First-principles data

[scalar-relativistic r²SCAN] isolated As⁰–W⁰ atom pair, lowest-energy spin-unrestricted solution found (remark: spin-contaminated, so the true ground state's may differ): twice the total spin projection (2S_z) at 1.2 Å = 1, twice the total spin projection (2S_z) at 2.2 Å = 3
[ωB97M-V with measured sublimation enthalpies and rev-vdW-DF2's formation energy of the solid] overall reaction TiI4(g) + 4 SiH4(g) = TiSi2(s) + 2 SiI2(g) + 8 H2(g) (remark: this method missed its lab check): heat of reaction at 298 K (ΔH) = 1.37 eV
[r2SCAN] GaAs, phosphorus in an interstitial position (P(i)) (remark: the spin is unsure; a lower state may be missing): unpaired electron number in the q = +1 state = 0.0, unpaired electron number in the q = 0 state = 1, unpaired electron number in the q = -1 state = 0.0, on-site magnetic moment of P in the 0 charge state, integrated over the PAW sphere = 0.15 Bohr magnetons
[LAK on r²SCAN geometries] amorphous phase of In-Ga-Zn-O with 1:2:1 cation stoichiometry, O atom (bonded to 2 In and 2 Ga; 3.16 Å from the defect) at an O vacancy (charge +2; the missing O was bonded to 3 Ga; nearest metals Ga at 2.5 Å, Ga at 2.6 Å, Ga at 2.8 Å, Zn at 3.5 Å and Ga at 3.6 Å) (remark: such values missed their lab check; a learned potential made the glass; includes a lasting rearrangement of the glass): ¹⁷O quadrupole coupling constant (C_Q) = -2.57 MHz
[r2SCAN] wurtzite AlN alloyed with Lu at 33.3% of the cation sites, (0001) film, +1% biaxial strain, one Al32Lu16N48 SQS (remark: not checked against measurements): κ⊥ (static, perpendicular to c, fixed strain) = 9.46, static k value along c at fixed strain = 12.79
[transition-state theory on PBE0-D3(BJ)] the gas-phase reaction SiH3(OEt) → SiH2 + EtOH (remark: not checked against measurements; the saddle lies below the separated products): log10 of the high-pressure-limit rate constant in s⁻¹ at 200 °C = -20.2, log10 of the high-pressure-limit rate constant in s⁻¹ at 300 °C = -14.3, log10 of the high-pressure-limit rate constant in s⁻¹ at 400 °C = -10.1
[r²SCAN+rVV10//rev-vdW-DF2] reaction SiCl* → Cl* + Si* on Si-terminated MnP-type RhSi(011) (axes b < a < c) (remark: the same calculation in rev-vdW-DF2 missed its lab check): activation energy from the adsorbed reactant = 0.46 eV
[r²SCAN+rVV10] pyrrole adsorbed on hydroxylated anatase TiO2(001), with 4.7 terminal OH per nm², not dissociated, surface concentration 0.78E14 cm-2 (remark: not checked against measurements; the real surface's reconstruction is left out): adsorbate binding energy Eb (more negative = stronger binding) = -0.72 eV